OH-terminated α-cristobalite SiO2(101) with 4.9 single Si-OH groups per nm², band of the torsion of OH bonded to Hf (the higher in wavenumber of 2 such; one mode per cell) at the reacting site before the step O-Hf(C5H5)(OH)2* + H2O → O-Hf(OH)3* + CpH (earlier: HfCp(NMe2)3 binds at O-H and loses NMe2 as HNMe2, then H2O replaces the grafted group's NMe2 with OH, releasing HNMe2 (twice)), 1.6 nm² cell by r2SCAN+rVV10 (remark: such values missed their lab check in r2SCAN+rVV10; less sure, as it couples to atoms that were held) -> ν̃_harm 522 cm^-1, ω_harm (D in place of H) 394 cm^-1